Computed values

formula  system  method  remark  result
the reaction Ru(CO)5* → Ru(CO)4* + CO* on Al-terminated RuAl(100) precovered with 22.3 Ru per nm²  1.61 nm² cell  r2SCAN+rVV10//rev-vdW-DF2  the same calculation in rev-vdW-DF2 missed its lab check on clean surfaces' barriers; the program warned about an electronic state; the search may have missed a lower arrangement of the layer; no saddle was found on the path  highest energy on the proposed pathway, relative to the vapor-phase reactant -6.08 eV; change in peak energy of the proposed reaction pathway from the clean surface, both referenced to the gas phase -4.27 eV
surface reaction Al(CH₃)₂F_ads → Al(CH₃)F_ads + CH₃_ads over Rh(100)  -  rev-vdW-DF2  this method missed its lab check; no saddle, as the path falls straight to the products; a reactant or product has no intact minimum  highest energy on the proposed pathway, relative to the vapor-phase reactant -1.09 eV
SiFI₃* → SiFI₂* + I* on the Si/Ti-terminated C54-TiSi₂(131) surface (lattice parameters a < b < c)  -  r2SCAN+rVV10//rev-vdW-DF2  the same calculation in rev-vdW-DF2 missed its lab check; it probably has a faster way to split; no saddle, as the path falls straight to the products; the top lies below the separated reactants or products  highest energy on the proposed pathway, relative to the vapor-phase reactant -2.61 eV
Mo((CH₃)₃CN)2Cl₂* → Mo((CH₃)₃CN)2Cl* + Cl* over Mo(110) at 24.0 preadsorbed B per nm²  1.75 nm² cell  RPBE//rev-vdW-DF2  the barrier may be far too high, as the path may not begin at the reactant's lowest pose; the search may have missed a lower arrangement of the layer; no saddle was found on the path  highest energy on the proposed pathway, relative to the vapor-phase reactant 0.64 eV